Simulation summary

Q: What does optB88-vdW//r2SCAN+rVV10 give for the reaction N-H* + TiI4 → N-TiI3* + HI on a-Si<sub>3</sub>N<sub>4</sub> with 4.3 NH<sub>2</sub>/nm² and 4.3 NH/nm² (slab cell with a surface area of 1.16 nm²) (remark: not checked against measurements; its edge-sharing tetrahedra may be unusually reactive; one patch of a glass that a learned potential made; other bonds change too; the adsorbed by-product has given its proton to another atom; the slab has a lower form)?
A: The reaction energy from the separated reactants to the adsorbed products is -1.50 eV and the desorption energy of the gaseous by-product is 1.00 eV.